{"formula": "rhombohedral ordered K₀.₂₅Li₀.₇₅NbO₃", "sg": "R3, No. 146", "xc": "LDA", "remark": "doubtful: it includes the strain energy of another functional's geometry", "energy of mixing ΔE_mix (reference states: LiNbO₃ and KNbO₃, both in space group R3c) [meV/atom]": 49.27}